Calculated properties

formula & symmetry & system & theory & remark & result \\
\hline
RhMg$_{3}$Y & No. 11 & - & r2SCAN & - & formation energy from the elements -0.38 eV per atom \\
PbIn$_{5}$Sb$_{3}$Te & No. 1 & temperature: 300, mass of: Pb, mass: 118.7 & Boltzmann equation in r2SCAN+rVV10, with Pb's mass set to 118.7 & without scattering by electrons; metallic, and in good metals electrons carry most of the heat; the lattice part leaves out scattering by electrons, so may be too high & directionally averaged κ$_{L}$ at 300 K from the r2SCAN phonon BTE with one element's mass altered 3.72 W/(m K); phonon thermal conductivity κ$_{ph}$ in the highest-κ direction at 300 K, from the Boltzmann equation with r2SCAN and a modified mass for one element 3.78 W/(m K); minimum over directions of the lattice thermal conductivity κ$_{l}$ at 300 K from r2SCAN Boltzmann transport with mass substitution on one element 3.64 W/(m K); κ$_{lat}$ anisotropy ratio (max/min) at 300 K from the r2SCAN phonon BTE with mass substitution on a single element 1.04; mean phonon thermal conductivity of the isotopically pure crystal at 300 K from the Boltzmann transport equation in r2SCAN, with the mass of one element altered 3.73 W/(m K); BTE-calculated LTC along the a axis at 300 K using r2SCAN with one element assigned a different mass 3.76 W/(m K) \\
AgSnSe2 & R-3m & - & r2SCAN+rVV10 & - & modulus of rigidity (G) 30 GPa; E-modulus 78 GPa \\
Mg2ZnO3 & P-3m1 & - & r2SCAN+rVV10 & - & formation energy from the elements -2.55 eV per atom \\
Ga$_{2}$Si$_{2}$O$_{7}$ & No. 15 & temperature: 450, grain: 33 & r2SCAN & - & Tr(κ$_{L}$)/3 of the isotopically pure material at 450 K (BTE, r2SCAN functional) 7.97 W/(m K); 4-phonon to total scattering rate ratio for heat-carrying modes (phonon BTE, r2SCAN, 450 K) 10.9 %; r2SCAN BTE mean free path Λ$_{50}$ at 50% thermal conductivity accumulation at 450 K 66.7 nm \\
Pr2NI & P63/mmc & - & r2SCAN with the coupling to phonons & - & Sommerfeld constant γ from r2SCAN 3.12 mJ/(mol K²) \\
Ta$_{3}$HfC$_{2}$(0001) surface & No. 164 & - & r2SCAN & - & surface energy γ 2.73 J/m^2 \\
Ga$_{3}$Sr$_{3}$N$_{5}$ & No. 2 & - & r2SCAN & - & BTE-calculated LTC along the a axis at 300 K using r2SCAN 3.84 W/(m K); lattice thermal conductivity along the b axis at 300 K (BTE, r2SCAN) 3.48 W/(m K); lattice thermal conductivity along the c axis at 300 K (BTE, r2SCAN) 4.00 W/(m K); r2SCAN BTE mean free path Λ$_{50}$ at 50% thermal conductivity accumulation at 300 K 77.3 nm; Tr(κ$_{L}$)/3 of the isotopically pure material at 300 K (BTE, r2SCAN functional) 3.69 W/(m K); 4-phonon to total scattering rate ratio for heat-carrying modes (phonon BTE, r2SCAN, 300 K) 7.3 % \\